Computed values

orthorhombic YF₃, Feᵢ migration, q=0, unpaired electrons: 2 by RPA+ on r²SCAN's orbitals (remark: The lowest form's or the saddle's largest moves, in the smaller cell and then in HSE06, add up to over 0.8 Å, so HSE06's value is less sure; this method missed its lab check) => energy barrier to migration along [0 1 0] 0.27 eV